Simulation summary

Compound & Space group & Theory & Result \\
\hline
monoclinic GeAsP & P2$_{1}$, no. 4 & HSE06 hybrid DFT & calculated band gap of the monolayer 2.49 eV \\
ZrI2 & Pmn21 & HSE06 hybrid DFT & calculated band gap of the monolayer 0.85 eV \\
orthorhombic CeS$_{3}$ & Cmcm, no. 63 & r2SCAN+rVV10 & calculated band gap of the monolayer 0.84 eV; calculated minimum vertical band gap of the free-standing layer 0.88 eV \\
Pt2GeO6 & C2/m & HSE06 hybrid DFT & calculated band gap of the monolayer 3.54 eV \\
ThPo2 & P-3m1 & r2SCAN+rVV10 & calculated band gap of the monolayer 1.68 eV; calculated minimum vertical band gap of the free-standing layer 2.01 eV; calculated monolayer band gap with spin-orbit coupling 1.07 eV \\
SiS2 & P-3m1 & HSE06 hybrid DFT & calculated band gap of the monolayer 2.28 eV \\
rhombohedral Lu$_{2}$CCl$_{2}$ & R$\bar{3}$m, no. 166 & HSE06 hybrid DFT & calculated band gap of the monolayer 1.72 eV \\
trigonal MgCa$_{2}$I$_{6}$ & P$\bar{3}$1m, no. 162 & HSE06 hybrid DFT & calculated band gap of the monolayer 4.73 eV \\
CdI2 & R-3m & HSE06 hybrid DFT & calculated band gap of the monolayer 3.45 eV \\
monoclinic SbS$_{2}$ & C2/m, no. 12 & HSE06 hybrid DFT & calculated band gap of the monolayer 2.12 eV \\
orthorhombic CdC$_{2}$H$_{3}$PO$_{3}$·H$_{2}$O & Pmn2$_{1}$, no. 31 & r2SCAN+rVV10 & calculated band gap of the monolayer 4.64 eV \\
hexagonal CdSHBr & P6$_{3}$mc, no. 186 & r2SCAN+rVV10 & calculated band gap of the monolayer 3.49 eV; calculated minimum vertical band gap of the free-standing layer 3.51 eV \\